Formula; Space group; System; Functional; Remark; Result
Al(CH₃)₃(ads) → Al(CH₃)₂(ads) + CH₃(ads) on Al₃Ta(110) (Al termination, F precoverage 15.1 nm⁻²); -; 1.4 nm² surface supercell; harmonic transition-state theory on rev-vdW-DF2; "this method missed its lab check on clean surfaces' barriers; the surface itself rearranges; the layer rearranges into a lower form than its reference; the layer has a lower arrangement that the search missed; counts from the reactant's rearranged layer; the top may be too high, as its layer is in a higher form than the reactant's; the search may have missed a lower arrangement of the layer; may include a further rebuilding of the surface; the path may rise further; only an estimate, as no saddle converged; may be too fast, as any rise to the separated fragments isn't counted"; "log₁₀ of the forward rate constant k_f (s⁻¹) at 200 °C 4.7; log₁₀ of the forward rate constant k_f (s⁻¹) at 300 °C 6.1; log₁₀ of the forward rate constant k_f (s⁻¹) at 400 °C 7.1"
hydrogen-covered germanium (001) 2×1 surface; -; "reaction SiH2Cl2(g) + H* → SiHCl2* + H2(g) (exchange with a surface group; the two bonds swap partners) at a surface Sn atom next to Ge, surface cell area 2.56 nm²"; HSE06-D3(BJ)//r²SCAN+rVV10; "not checked against measurements; a lower path may exist"; "forward reaction barrier from the adsorbed state 2.11 eV; transition-state energy relative to the separated reactants 1.71 eV; energy barrier of the reverse surface reaction, from adsorbed products 2.37 eV; max(E_j − E_i) over all states i and later states j of the reaction path, including the desorbed state 2.11 eV"
amorphous Ga-Zn oxide (Ga:Zn = 2:1); -; "O atom (bonded to 1 Ga and 2 Zn; 3.47 Å from the defect) at interstitial H (charge -1; as H on metal; nearest metals Ga at 1.6 Å, Ga at 3.3 Å, Ga at 3.4 Å, Ga at 3.5 Å and Ga at 3.5 Å)"; HSE06 on r²SCAN geometries; "such values missed their lab check; a learned potential made the glass; usually not the lowest form at this charge"; electric quadrupole coupling constant C_Q of the O-17 nucleus 5.47 MHz
RhSi; Pnma; Li migration by the vacancy mechanism, on Si's site, paired with a vacancy of Si, axes b < a < c; PBEsol on r²SCAN geometries; the same calculation in r2SCAN missed its lab check; activation energy for diffusion with a frozen-in vacancy concentration 0.58 eV
amorphous In-Ga-Zn-O (In:Ga:Zn = 5:1:6); -; "In atom (bonded to 6 O; 3.27 Å from the defect) at an O vacancy (charge 0; the missing O was bonded to 4 Zn; nearest metals Zn at 1.5 Å, Zn at 1.6 Å, Zn at 1.7 Å, Zn at 2.9 Å and Zn at 3.2 Å)"; r2SCAN; "such values missed their lab check, which had only other elements; a learned potential made the glass"; "¹¹⁵In quadrupolar coupling constant C_Q 316 MHz; EFG asymmetry parameter η 0.34"
bare Rh(111); -; "C atom (in C4CrO4; bonded to O and Cr, and to Rh of the surface; C-O 1.17 Å, C-Cr 2.02 Å, C-surface Rh 2.03 Å) of reacted Cr(CO)6 (split into C4CrO4 (on Rh) and 2 × CO (on Rh)), coverage 1.01 per nm²"; RPBE ΔSCF on r²SCAN+rVV10 geometries; "its lab check passed, but had no case like this; other products may be lower"; C 1s core-level binding energy (CLBE, Fermi-level reference, aligned to one measured peak) 284.97 eV
Si₀.₅Ge₀.₅(100)-(2×1), with one Cl on each dimer atom; -; "etch step (*Si)GeCl3 + Cl(g) → *Si• + GeCl4(g) (Cl• breaking the last Ge-Si back bond, from the Ge side; once the site has reacted with 2 Cl2), Ge site with initial d(Ge–Cl) = 2.17, 2.18, 2.19 Å and d(Ge–Si) = 2.53 Å, 1.22 nm² supercell"; RPBE//r²SCAN+rVV10; "r2SCAN+rVV10 missed its lab check on barriers; a lower path may exist; includes the strain of a crowded layer; one random arrangement of the alloy; semilocal DFT tends to lower or remove radicals' barriers"; "intrinsic barrier from the adsorbed state 0.44 eV; transition-state energy relative to the adsorbed products 5.41 eV; largest cumulative energy rise from any state to a later one on the reaction and desorption pathway 0.44 eV"
4H-SiC; P63mc; N on C's site next to interstitial N, on the quasi-cubic site of C, net spin 0 μB at charge +2 and 1 μB at charge +1; r2SCAN; the pair isn't bound at some charges; "ΔQ (+2/+1) 0.78 amu^½ Å; max. atomic displacement, +2/+1 0.09 Å"
wurtzite GaN; P63mc; B on Ga's site next to Sc on Ga's site, charge 0, atom: N with 1 B at 1.61 Å, 2 Ga at 1.98 Å and 1 Sc at 2.10 Å, 1.6 Å from the defect; r2SCAN; -; "ground-state q_Bader(N) -1.81 e; Δq_Bader(N) relative to the pristine bulk -0.20 e"
hafnium oxide (HfO₂); Pca2₁; Mg–Si defect pair (Mg_{Hf}–Si_{Hf}), charge -1, spin 1/2, about C1 symmetry, nucleus: Hf with 7 O at 2.03 to 2.44 Å, 2.44 Å from the atom with the most spin; DD-PBE0 on HSE06 geometries; "this charge is never the stable one; the electron may be partly the host's own; the isotropic part lacks core polarization"; "A_iso(¹⁷⁷Hf) -4.94 MHz; dipolar ¹⁷⁷Hf hyperfine coupling constant T (A∥ = a_iso + 2T) -0.13 MHz"
H_i near the SiO₂/4H-SiC interface on the polar c-plane faces; -; a-SiO₂ on 4H-SiC(0001̄), C face, interface 2, 3.1 Å into the SiO₂, neighbours 1 O at q = +1, 1 O at q = -1; HSE06; "one site in one model; its rebonding leaves an atom further out short of a bond; the H stays a proton, with its electrons on the stack's own atoms; this method missed its lab check"; "Fermi level above the amorphous SiO₂ VBM at which charge states 0 and -1 have equal formation energy 4.16 eV; thermodynamic transition level (0/-1), energy below the conduction band minimum of amorphous SiO₂ 3.31 eV"
dissociation of adsorbed CH₃CCH into adsorbed CH₂CCH and H on the Hf/N-terminated HfN(100) surface; -; -; harmonic transition-state theory on RPBE//rev-vdW-DF2; -; "log₁₀ of the forward rate constant k_f (s⁻¹) at 200 °C -2.0; log₁₀ of the forward rate constant k_f (s⁻¹) at 300 °C 0.5; log₁₀ of the forward rate constant k_f (s⁻¹) at 400 °C 2.2; log10 of the backward rate constant in site⁻¹ s⁻¹ at 300 °C and unit coverages -1.6; log10 γ at 300 °C, γ = reaction probability per gas-surface collision -6.0"
single Sb adatom on uncoated InAs(110); -; -; transition-state theory on rev-vdW-DF2 with r²SCAN+rVV10's prefactor; the same calculation in r2SCAN+rVV10 missed its lab check on barriers; "hopping rate per path in the second easiest direction at 25 °C 4.9e-06 s⁻¹; hopping rate per path in the second easiest direction at 100 °C 0.018 s⁻¹; hopping rate per path in the second easiest direction at 250 °C 220 s⁻¹; hopping rate per path in the second easiest direction at 400 °C 39000 s⁻¹"
α-quartz silica; P3₂21; Hf–O defect pair (Hf_{Si}–Oᵢ), charge +2, spin 1, about C1 symmetry, nucleus: O with 1 Si at 1.62 Å and 1 Hf at 1.93 Å, 2.57 Å from the atom with the most spin; DD-PBE0 on HSE06 geometries; -; "¹⁷O isotropic hyperfine coupling constant -4.48 MHz; A_dip(¹⁷O) (A∥ = A_iso + 2A_dip) -2.08 MHz; oxygen-17 quadrupole coupling constant (QCC) -3.47 MHz; atomic spin population (Voronoi partitioning) 0.019 electrons"
free-standing (010) slab of nonpolar orthorhombic (Pbcn) ZrO₂ with 6 cation layers; -; Miller indices referred to a 5.0 × 5.6 × 5.2 Å cell, 1 H₂O adsorbed per 26 Å² surface cell on each side; r²SCAN+rVV10; "not checked against measurements; the Pbcn crystal isn't quite a minimum; it may have no barrier to the lower form; only metastable"; "avg. bond length (cation layer no. 1 from the surface, top/bottom avg.) 2.054 Å; avg. bond length (cation layer no. 2 from the surface, top/bottom avg.) 2.095 Å; avg. bond length (cation layer no. 3 from the surface, top/bottom avg.) 2.096 Å"
gas-phase reaction HfCpMe3 → HfCpMe2 + Me; -; -; PBE0-D3(BJ); not checked against measurements; reaction entropy at 298 K and 1 bar 158 J/(mol K)
gas-phase oxidative addition Rh(EtCp)(CO) + H2O → RhH(EtCp)(OH)(CO); -; -; ωB97X-D3(BJ); -; "product O-H distance for the bond that was broken 2.46 Å; Mayer bond order of the broken O-H bond in the product 0.00; d(Rh–O) of the new bond in the product 2.01 Å; Mayer bond order of the product's new rhodium–oxygen bond 0.80; d(Rh–H) of the new bond in the product 1.55 Å; Mayer bond order of the product's new rhodium–hydrogen bond 0.86"
W replacing Si at the coherent interface between C54-TiSi₂(001) and O-terminated α-quartz SiO₂(0001); -; substituting on the most open Si site, one solute atom per 0.59 nm², matched at 1:1 surface cells, rotated by 0.1°, SiO2 strained by -2.9% and -3.4%, with a the shortest axis and c the longest; r2SCAN; "not checked against measurements; an idealized interface, with no sites tried inside the SiO2; may not be fully relaxed"; energy of the segregated solute minus that of the solute on a substitutional site in bulk TiSi₂ -0.41 eV
F_i in a-Ga-Zn-O (Ga:Zn = 1:5); -; site-averaged value; r2SCAN; "a learned potential made the glass; not checked against measurements; a lower hop is often missed; one hop doesn't show how mobile it is"; minimum hopping barrier E_b of F in charge state -1 0.77 eV
hydrogen interstitial close to the amorphous Y₂O₃/amorphous SiO₂ interface; -; 5.6 Å into the amorphous Y2O3 from interface 2, bonded to 1 O + 1 Y at charge +1, bonded to 4 Y at charge -2, Fermi level at the VBM of amorphous Y2O3, against H2 molecules; HSE06; "one site in one model; the H stays a proton, with its electrons on the stack's own atoms; not checked against measurements"; E_f (q = 0) 1.09 eV
cadmium telluride (CdTe); -; Zn interstitial defect; DD-RSH-CAM; "a lower state may be missing; spin-orbit coupling matters here, and is left out; a charge may not be stable; this method missed its lab check"; "double donor level (2+/+) above E_v 1.54 eV; double donor level (2+/+) below E_c 0.42 eV; donor level (+/0) above E_v 1.56 eV; donor level (+/0) below E_c 0.40 eV"
α-alumina; R3̄c; Ca–N defect pair (Ca_{Al}–N_{O}), charge 0, C1 symmetry, atom: the defect's N, with 1 O, 3 Al and 1 Ca as neighbours; PBEsol at r²SCAN's lattice; -; Einstein frequency along the stiffest axis (all other atoms fixed) 755 cm⁻¹
a single Ag adatom on Ir(110); -; -; transition-state theory on PBEsol; the same calculation in r2SCAN+rVV10 missed its lab check on barriers; "site-to-site jump frequency per path along the easiest direction at 25 °C 3300 s⁻¹; site-to-site jump frequency per path along the easiest direction at 100 °C 200000 s⁻¹; site-to-site jump frequency per path along the easiest direction at 250 °C 2e+07 s⁻¹; site-to-site jump frequency per path along the easiest direction at 400 °C 2.7e+08 s⁻¹"
rhombohedral lanthanum aluminate; -; missing Al atom, spin magnetic moments of 0 and 1 μB in charge states -1 and -2, respectively; r2SCAN; "one charge is never the lowest (negative U); the spin is unsure; one vibration describes it poorly; such values missed their lab check"; "effective phonon energy ħΩ in charge state -1, along the -1/-2 configuration coordinate 66 meV; effective phonon energy ħΩ in charge state -2, along the -1/-2 configuration coordinate 37 meV"